HSE06@PBE run on Ca2HfSnO6 (#225), at 4.5 gigapascals finished: theoretical E_gap = 5.62 eV
PBE+D3(BJ) run on AuBiF4 (#65) finished: theoretical E_gap = 0.56 eV
PBE0@PBE run on PbSnO2, two-dimensional crystal, in-plane εxx = εyy = +4% finished: theoretical E_gap = 3.73 eV
rSCAN run on TiSi6C7 (#160), under uniaxial strain of -1.5% in the [0001] direction finished: theoretical E_gap = 1.22 eV
HSE06@PBE run on α-quartz SiO2 (P3221), +1% biaxial strain in the (0001) plane finished: theoretical E_gap = 7.62 eV; vs experimental value: unstrained SiO2 (quartz, P3121): band gap = 9.0 eV (approximate)
DFT (r2SCAN) run on Ti2GaB (#194), constrained to the Ti2GaC lattice finished: theoretical E_gap = 0.00 eV
revPBE run on ordered Fe2Sb0.5P0.5 (#99), constrained to the Fe4AsP lattice finished: theoretical E_gap = 0.00 eV
hybrid DFT (HSE06) run on nantokite (CuCl), under uniaxial strain of +2% in the [001] direction finished: theoretical E_gap = 2.43 eV; vs experimental value: unstrained CuCl (zincblende, F-43m): band gap = 3.4 eV
DFT-PBEsol run on Ti3MoCN (#44), under uniaxial strain of +1.5% in the [010] direction finished: theoretical E_gap = 0.00 eV
DFT-PBE run on Li2SrTa2S7 (I4/mmm) finished: theoretical E_gap = 0.00 eV
TPSS run on MgZnRh4O8 (#216) finished: theoretical E_gap = 1.07 eV
LDA+U run on LaNbC2 (#166) finished: theoretical E_gap = 0.00 eV
PBE+D3(BJ) run on SeS2 (#5), at 1 gigapascals finished: theoretical E_gap = 1.23 eV
DFT (r2SCAN) run on Si4C (Cm), +1% biaxial strain in the (0001) plane finished: theoretical E_gap = 0.00 eV; vs experimental value: Si0.8C0.2 (alloy, amorphous): band gap = 2.0 eV (film, plasma-deposited from SiH4 and C2H4)
DFT-PBE run on NbWS4 (#187), biaxially strained by +1.5% in the (0001) plane, cell otherwise fixed finished: theoretical E_gap = 0.00 eV
HSE06@PBE run on Na3SbO3 (#217), at 3 gigapascals finished: theoretical E_gap = 4.06 eV